Simulation summary

4H-silicon carbide in #186, H interstitial complexed with a N interstitial, 4H polytype, charge 0, on the C site with 4 Si at 1.88 to 1.90 Å, atom: C with 1 H at 1.09 Å, 1 N at 1.41 Å and 2 Si at 1.81 Å, 1.1 Å from the defect | r²SCAN ΔSCF (remark: such values missed their lab check) | initial-state component of the carbon 1s XPS chemical shift, referenced to the same crystallographic site in the defect-free host: 0.36 eV | ΔE_B(C 1s) due to final-state effects (vs. the same site in the pristine host): 0.37 eV
Ta(NH2)Br* dissociation into TaBr* + NH2* on the nitrogen-terminated (10-11) surface of ε-TaN | harmonic transition-state theory on RPBE//rev-vdW-DF2 | log10 k_f(200 °C) in s⁻¹: 5.9 | log10 k_f(300 °C) in s⁻¹: 7.1 | log10 k_f(400 °C) in s⁻¹: 8.0 | log₁₀(k_−1/s⁻¹), reverse step, per site with θ = 1 for each reacting adsorbate, T = 300 °C: 6.7